First-principles data

We ran r2SCAN+rVV10 on NaTlB2S6 (P-1) and found that its magnetic moment per atom is 0.00 Bohr magnetons per atom.

When Dy5S7 (C2/m) is calculated with r2SCAN, the bulk modulus is 85 GPa.

We ran the Bethe-Salpeter equation (on r2SCAN's bands) on Cs2TlYCl6 (Fm-3m) and found that its total oscillator strength f_tot of the first bright exciton is 1.37 per nm³, its energy of the lowest singlet exciton relative to the lowest triplet is 548.4 meV, its BSE binding energy of the lowest singlet exciton is 0.786 eV and its splitting between the lowest singlet and the lowest bright exciton is 0.000 meV.

When Li2BaPt (Pmmn) is calculated with r2SCAN, the magnetic moment per atom is 0.00 Bohr magnetons per atom.

We ran r2SCAN on Tl3BiBr6 (P42/m) and found that its high-frequency dielectric constant ε∞ is 5.16.

When Ca4Ti3GeO12 (P21/c) is calculated with r2SCAN, the volume is 10.9 Å³ per atom.

When KCuI4 (Cm) is calculated with r2SCAN+rVV10, the ΔEf is -0.53 eV per atom.

We ran DD-RSH-CAM with spin-orbit coupling on cubic BAs (F-43m) and found that its theoretical excess of the smallest direct bandgap over the fundamental bandgap at the DD-RSH-CAM level is 2.20 eV.